Within PBEsol ΔSCF on r2SCAN+rVV10 geometries, a surface Mo atom (bonded to 10 Mo, and to O of the adsorbate; 1.2 Å below the adsorbate-free surface's top heavy atom) beside reacted BuPO3H2 (split into C4H10O3P (on Mo) and H (on O)) on Mo(110)-(2×1)-O (θ = 1/2, 3-fold hollow sites) (coverage 0.55 per nm²) (remark: its lab check passed, but had no case like this; other products may be lower) is found to have a binding energy of the Mo 3d5/2 photoemission line (zero at the Fermi level, calibrated using one measured line) of 227.76 eV and a Mo 3d5/2 CLS relative to the substrate component of -0.14 eV.
Within PBEsol ΔSCF on r2SCAN geometries, a Mo atom (bonded to 1 O at 2.38 Å, 1 B at 2.44 Å and 9 Mo at 2.61 to 3.19 Å; bonded to the added B; in the electrode's outer plane) at interstitial B (1.7 Å into the amorphous SiO2 from the electrode's outer plane) in a stack of Mo(110)–amorphous SiO₂–Mo(110) junction with O added at an areal density of 1.8 nm⁻² (remark: atoms' shifts narrowly missed their lab check; one small model of the interface; the stack has a lower, rebuilt form; includes a wider rearrangement of the stack) is found to have a Mo 3d5/2 CEBE (zero at EF, scale calibrated to one measured line) of 228.04 eV, a Mo 3d binding energy shift with respect to the average peak position within the electrode without the defect of -0.09 eV, a ΔE_init(Mo 3d) relative to the mean binding energy inside the electrode of the defect-free cell of 0.04 eV and a screening contribution to the Mo 3d binding-energy shift, referenced to the average inside the electrode of the defect-free stack of -0.13 eV.
A Mo atom (in F4Mo; bonded to 4 F, and to Al of the surface) of reacted MoF6 (split into F4Mo (on Al) and 2 × F (on Al)) on bare Al(111) (coverage 0.91 per nm²) was studied in r2SCAN ΔSCF on r2SCAN+rVV10 geometries (remark: its lab check passed, but had no case like this; its calibration, in a metal, may not carry over; other products may be lower; less sure for a transition metal in a compound), where its binding energy of the Mo 3d5/2 photoemission line (zero at the Fermi level, calibrated using one measured line) equals 228.49 eV.